DFT results

Compound, Space group, Case, Theory, Remark, Isotropic hyperfine constant a(²⁹Si) [MHz], A_dip(²⁹Si) (A∥ = A_iso + 2A_dip) [MHz]
diamond cubic elemental silicon, "Fd-3m, No. 227", "Cu_i–Zn_Si complex, charge 0, spin 1/2, about Cs symmetry, nucleus: Si with 4 Si at 2.35 to 2.36 Å, 3.81 Å from the atom with the most spin, mean of 2 alike", r2SCAN on HSE06 geometries, the isotropic part lacks core polarization, -7.80, -2.43